crystal, symmetry, case, method, remark, core-level Y 3d binding-energy shift (relative to the same site in the perfect crystal) [eV], core-level Y 3d binding-energy shift (relative to the mean over Y's sites in the perfect crystal) [eV], initial-state part of the Y 3d shift (relative to the same site in the perfect crystal) [eV], final-state (screening) part of the Y 3d shift (relative to the same site in the perfect crystal) [eV]
cubic Y2O3, No. 206, "yttrium–oxygen divacancy (v_Y–v_O), charge -1, on the Y site with 6 O at 2.25 to 2.33 Å, atom: Y with 5 O at 2.14 to 2.28 Å, 2.5 Å from the defect", r2SCAN ΔSCF, "such values missed their lab check, which had only other elements", 0.18, 0.16, 0.20, -0.02